DFT results

Task: estimate the harmonic transition-state theory on RPBE//rev-vdW-DF2 result for the reaction Ti(CH3)2Cp2* → Ti(CH2)(CH3)Cp2* + H* on Si-terminated C54-TiSi2(111).
Answer: common logarithm of the rate constant of the back reaction in s⁻¹ per site, at 300 °C and unit coverages 4.6 and log10 of the reactive uptake coefficient per gas-surface collision at T = 300 °C -15.3

Q: What does rev-vdW-DF2 give for the band of the bend of OH bonded to Si (the highest in wavenumber of 3 such; one mode per cell) at the reacting site after the step O-H* + SiMe3Cl → O-SiMe3* + HCl on amorphous SiO$_{2}$ with 4.1 OH/nm² (1.5 nm² per periodic cell) (remark: not checked against measurements; one small patch, and a learned potential made the glass; the product may have lower forms)?
A: The infrared intensity per cell for polarization perpendicular to the surface is 31 km/mol.